Computed values

* Zr5CdPb3 [No. 193]: HSEsol density of states within about 0.4 eV of the Fermi level 0.595 states/eV per atom
* Sc2Ti2BiSb [No. 63]: SG4 density of states within about 0.4 eV of the Fermi level 1.102 states/eV per atom, energy relative to the I4mm order 3.123 meV/atom
* Lu6TaO12 [No. 148], using the Y6TaO12 cell parameters: DFT (PBEsol) (remark: doubtful: the average over energy may be far from the value at the Fermi level itself, and can even change the other way) density of states within about 0.4 eV of the Fermi level 0.566 states/eV per atom
* V6MnCo [No. 65], biaxially strained by -0.75% in the (010) plane: HISS density of states within about 0.4 eV of the Fermi level 0.668 states/eV per atom
* In6N3P2As [No. 25]: r2SCAN+D4 density of states within about 0.4 eV of the Fermi level 0.168 states/eV per atom
* Sc3SnO2 [P63/mmc], +2.25% shear strain between [0001] and [1-100]: DFT (PBEsol) density of states within about 0.4 eV of the Fermi level 0.489 states/eV per atom, energy relative to the unstrained cell 1.926 meV/atom, shear stress 1.936 GPa
* ZrSnPt3Se10 [No. 156]: DFT-LDA density of states within about 0.4 eV of the Fermi level 0.200 states/eV per atom
* VPtGa [No. 63], -1.5% [010] uniaxial strain: HSE12s density of states within about 0.4 eV of the Fermi level 0.264 states/eV per atom, largest spin moment on one atom 2.253 μB
* Zr3O5 [No. 15]: r2SCAN-L (remark: doubtful: the average over energy may be far from the value at the Fermi level itself, and can even change the other way) density of states within about 0.4 eV of the Fermi level 0.285 states/eV per atom
* ScTiHf2Pd12 [No. 139], -1.5% [100] uniaxial strain: SOGGA density of states within about 0.4 eV of the Fermi level 0.192 states/eV per atom, energy relative to the unstrained cell 3.036 meV/atom, uniaxial stress, positive in tension -4.441 GPa
* Nb2V2Pt [No. 10]: AM05 density of states within about 0.4 eV of the Fermi level 1.169 states/eV per atom
* AlB2-type MnB2, shear strain of +1.12% between the [1-100] and [0001] directions: r2SCAN meta-GGA density of states within about 0.4 eV of the Fermi level 0.144 states/eV per atom, energy relative to the unstrained cell 0.393 meV/atom, shear stress 1.412 GPa
* Nb3AlN2 [No. 194], biaxially strained by -2% in the (0001) plane: HSE06 hybrid DFT density of states within about 0.4 eV of the Fermi level 0.519 states/eV per atom, energy relative to the unstrained cell 10.67 meV/atom, mean in-plane stress, positive in tension -0.676 GPa
* CaIn5O8 [F-43m], at 15 GPa: MS2 density of states within about 0.4 eV of the Fermi level 0.078 states/eV per atom
* MnBPb [P21/m], spins parallel: DFT (PBEsol) density of states within about 0.4 eV of the Fermi level 0.692 states/eV per atom, spin polarisation near the Fermi level -27.20 %, largest spin moment on one atom 2.043 μB
* Ca2CoAu3 [No. 12]: DFT (PBEsol) density of states within about 0.4 eV of the Fermi level 0.876 states/eV per atom, shear modulus (Hill average) 33.69 GPa, Young's modulus (Hill average) 90.40 GPa, highest zone-centre vibration of the computed cell 220.5 cm⁻¹, largest spin moment on one atom 1.064 μB, Poisson's ratio (Hill average) 0.342
* TiFe4Al8 [No. 139], at p = 5 GPa: DFT (PBEsol) density of states within about 0.4 eV of the Fermi level 0.580 states/eV per atom, spin polarisation near the Fermi level -12.17 %, shear modulus (Hill average) 101.1 GPa, Young's modulus (Hill average) 250.8 GPa, elastic constant C11 335.3 GPa, elastic constant C12 77.40 GPa
* ordered Sc2Ni3Sn0.5Ge1.5 [No. 6], at p = 4.5 GPa: r2SCAN meta-GGA density of states within about 0.4 eV of the Fermi level 0.616 states/eV per atom
* La4Sc4Ge4CN [No. 65]: DFT (PBEsol) density of states within about 0.4 eV of the Fermi level 0.497 states/eV per atom
* ordered Sn1.25Si0.75Pb [No. 156]: HSE06 hybrid DFT density of states within about 0.4 eV of the Fermi level 0.131 states/eV per atom
* C14 TiCr2: vdW-DF3-opt1 density of states within about 0.4 eV of the Fermi level 0.790 states/eV per atom
* Ti10Mn8FeMo [No. 139]: r2SCAN meta-GGA (remark: doubtful: the cells may be in different spin or electronic states, so their differences needn't come from the stated change) density of states within about 0.4 eV of the Fermi level 1.280 states/eV per atom
* NbWB2 [No. 1], P1 ordering, 60% unlike pairs: DFT-LDA density of states within about 0.4 eV of the Fermi level 0.352 states/eV per atom
* Ti3V3MoMn [No. 148]: DFT (PBEsol) density of states within about 0.4 eV of the Fermi level 1.166 states/eV per atom, shear modulus (Hill average) 19.49 GPa, Young's modulus (Hill average) 56.31 GPa, elastic constant C11 198.7 GPa, elastic constant C12 190.8 GPa, elastic constant C13 134.7 GPa
* Co4CuSe8 [No. 216], biaxially strained by +1% in the (111) plane: GAM density of states within about 0.4 eV of the Fermi level 0.723 states/eV per atom, energy relative to the unstrained cell 0.756 meV/atom, mean in-plane stress, positive in tension 0.743 GPa
* MnFePtNi9 [No. 99]: DFT (PBEsol) density of states within about 0.4 eV of the Fermi level 1.199 states/eV per atom, spin polarisation near the Fermi level -29.14 %, largest spin moment on one atom 3.192 μB
* TaV3Au8 [Immm]: DFT (PBEsol) (remark: doubtful) density of states within about 0.4 eV of the Fermi level 0.634 states/eV per atom, spin polarisation near the Fermi level 6.81 %, largest spin moment on one atom 1.514 μB
* Sc8ZrN6 [No. 148]: r2SCAN meta-GGA density of states within about 0.4 eV of the Fermi level 0.357 states/eV per atom
* Cu2WSe5 [No. 12]: DFT (PBEsol) density of states within about 0.4 eV of the Fermi level 0.460 states/eV per atom
* NiCu3Al8 [No. 21], at p = 12 GPa: WC density of states within about 0.4 eV of the Fermi level 0.350 states/eV per atom
* beta-Co2P2O7, FM configuration: DFT-LDA density of states within about 0.4 eV of the Fermi level 0.600 states/eV per atom, spin polarisation near the Fermi level -97.71 %, largest spin moment on one atom 2.572 μB
* In2B4PSb5 [No. 156], biaxially strained by +0.75% in the (0001) plane: HLE17 density of states within about 0.4 eV of the Fermi level 0.341 states/eV per atom